Calculated properties

Crystal & Space group & Method & Remark & Result \\
\hline
tetragonal Ru$_2$HfGe$_2$ (ruthenium hafnium germanide) & No. 139 & DFT-r2SCAN & - & theoretical density 10.63 g/cc; nearest-neighbor distance averaged over all atoms 2.541 Å; a 4.158 Å; c-axis lattice parameter 9.504 Å; average distance from the Ru site to its 4 nearest neighbors 2.393 Å \\
AgGa3As2Te2 & P-4m2 & BLYP & without LO-TO splitting & highest phonon wavenumber at q = 0 (without LO–TO splitting) 227 1/cm \\
trigonal ZrNbVN$_3$ (zirconium niobium vanadium nitride) & No. 164 & r2SCAN+rVV10 & - & V/N 10 Å³/atom \\
SrCdO2 & P3121 & DFT-HSE06 & - & ΔH$_f$ -1.8 eV atom⁻¹ \\